Calculated properties

- Ba2GeSi3O10 (space group P21, #4): r2SCAN mean phonon frequency ⟨ω⟩ for Ba atoms 93 cm^-1, mean phonon frequency ⟨ω⟩ for Ge atoms 303 cm^-1, mean phonon frequency ⟨ω⟩ for Si atoms 594 cm^-1, mean phonon frequency ⟨ω⟩ for O atoms 487 cm^-1
- Tl2GeSe3 (space group P-1, #2): r2SCAN+rVV10 mean phonon frequency ⟨ω⟩ for Tl atoms 40 cm^-1, mean phonon frequency ⟨ω⟩ for Ge atoms 200 cm^-1, mean phonon frequency ⟨ω⟩ for Se atoms 121 cm^-1